With r2SCAN+rVV10, we obtain for the Ir_Sb defect in orthorhombic antimony selenide (on the 4c site with 6 Se neighbours at a mean 2.95 Å) (remark: this charge state isn't settled) a shortest Ir–Se bond length, q = -4 of 2.46 Å and an off-centre displacement of the Ir atom at charge -4 of 0.19 Å.